crystal	symmetry	functional	remark	result
La6SbP2S3	C2/m	r2SCAN+rVV10	metallic, and in good metals electrons carry most of the heat	K/G 1.75; longitudinal elastic wave velocity (vl) 4.92 km s⁻¹; transverse speed of sound 2.80 km s⁻¹; average sound velocity 3.11 km s⁻¹; θ_Debye 307 K; κ_min 0.64 W/m·K
C16H12Cl3NO3	P-1	r2SCAN+rVV10 shifted to the HSE06 gap	-	long-wavelength index of refraction 1.76; electronic contribution to the dielectric constant 3.09; index of refraction at 589 nm 1.81; Δn(λ → ∞) 0.250; 589 nm birefringence 0.301; Abbe value 19
U2Cs5S4ICl8	Immm	r2SCAN+rVV10	-	formation energy relative to the convex hull 0.0 meV/atom; cohesive energy of the solid 4.03 eV atom⁻¹; crystallographic density Dx 4.15 g cm⁻³
CaSF	Cmce	HSE06	-	theoretical band gap 2.42 eV
Na3VO4·3H2O	R3	r2SCAN	-	bulk modulus B 47 GPa
La2Sr4Sb3O2	I4/mmm	r2SCAN+rVV10	-	average Bader volume of Sr 19.2 Å3; average Bader volume of La 26.0 Å3; average Bader volume of Sb 52.3 Å3; average Bader volume of O 16.9 Å3
NbTaTi3	C2/m	r2SCAN	-	N(EF) 1.20 per eV per atom
La5Bi4Te	Immm	r2SCAN+rVV10	metallic, and in good metals electrons carry most of the heat	K/G 1.77; longitudinal elastic wave velocity (vl) 3.54 km s⁻¹; transverse speed of sound 2.01 km s⁻¹; average sound velocity 2.23 km s⁻¹; θ_Debye 202 K; κ_min 0.39 W/m·K